Calculated properties

* Li2MgGeSe4 (I-4): GAM (remark: doubtful: it includes the strain energy of another functional's geometry) formation enthalpy -0.71 eV/atom
* Sn3S5Se (R3): rVV10 formation enthalpy -0.46 eV/atom
* Ga2AlAsSb2 (Imm2), on the lattice of Ga2AlPSb2: HSE06 theoretical band gap 1.31 eV
* Pb5SSeTe3 (R3m): PBEsol lowest ω_opt(Γ) (< 0 if imaginary) 31.37 cm⁻¹
* Mg2ZrS3O (Cm): MACE-MPA-0 (machine-learned potential) V/N 21.4 Å^3/atom
* cobalt monoboride (Pnma): PBEsol formation enthalpy -0.48 eV/atom
* lutetium tantalate (C2/m): r2SCAN+D3(BJ)-ATM theoretical lowest direct band-gap energy E_dir 4.675 eV
* Ti2AgPdGa2 (P-6m2), at 12 GPa: PBEsol density of states within about 0.2 eV of the Fermi energy 0.669 states/eV per atom